First-principles data

orthorhombic YMnO3 (space group #62) by HSE06 -> mean altermagnetic splitting in HSE06 0.014 eV
LiFe3Ni12 (space group #123), (113) surface plane by r2SCAN -> surface energy 2.3 J/m2
Y5Mo2O12 (space group C2) by spin-polarised G0W0 from HSE06 -> margin from the conduction edge up to the lowest empty d level by G0W0 from HSE06 0.00 eV
A15 V3Ir, (111) surface plane by r2SCAN -> work function 4.0 eV
AlCrSbO6 (space group #102) by HSE06 -> calculated band gap 2.1 eV
TiV2O7 (space group Pa-3) by r²SCAN+U -> volume 16 Å³/atom
Mn2Ga3 (space group P4/m) by PBEsol+DMFT at 600 K with a fixed double counting, paramagnetic -> paramagnet's gap by DMFT 0.0 eV, largest instantaneous local moment along one axis by DMFT 3.16 μB, paramagnet's largest lasting local moment along one axis by DMFT 2.83 μB
Ir2HfIn (space group I4/mmm), (112) surface by r2SCAN -> work function 4.4 eV
MnGa (space group #166) by r2SCAN -> largest atomic moment 3.48 μB, magnetisation 0.00 T, size of the spin polarisation at Fermi level 0.00 %, lead of parallel spins over the best other order -62 meV per magnetic atom; vs measured: MnGa (L1_0, P4/mmm): saturation magnetisation = 0.78 T
Li9Mn10O20 (space group P-1) by r²SCAN+U -> volume 9 Å³/atom
Ba2SeO5 (space group #107) by r2SCAN -> density 5.25 g/cm³, energy above competing phases 28 meV/atom, cohesive energy 4.67 eV/atom
Mn2Al3 (space group #213), (211) surface plane by r2SCAN -> surface energy 1.6 J/m2